{"compound": "WN", "space_group": "P-6m2", "system": "in the unit cell of TaN", "method": "DFT (PBEsol)", "c13 [GPa]": 217.0, "c33 [GPa]": 650.7, "c44 [GPa]": 84.88, "νH": 0.309, "polycrystalline longitudinal sound velocity [km s⁻¹]": 5.715, "S-wave velocity of the polycrystalline material [km s⁻¹]": 3.006}
{"compound": "ordered AlAs0.5Sb0.5", "space_group": "P3m1", "method": "WC", "c13 [GPa]": 30.37, "c33 [GPa]": 125.5, "c44 [GPa]": 25.81, "νH": 0.274, "empirically estimated Vickers hardness [GPa]": 4.836, "polycrystalline longitudinal sound velocity [km s⁻¹]": 5.109}
{"compound": "ordered Ga0.625In0.375N", "space_group": "P3m1", "method": "DFT (PBE)", "c13 [GPa]": 80.93, "c33 [GPa]": 304.5, "c44 [GPa]": 63.62, "νH": 0.279, "empirically estimated Vickers hardness [GPa]": 11.47, "polycrystalline longitudinal sound velocity [km s⁻¹]": 6.287}
{"compound": "KTlCl2", "space_group": "P-3m1", "method": "RPBE", "c13 [GPa]": 9.61, "c33 [GPa]": 31.64, "c44 [GPa]": 6.82, "νH": 0.310, "polycrystalline longitudinal sound velocity [km s⁻¹]": 2.606, "S-wave velocity of the polycrystalline material [km s⁻¹]": 1.368}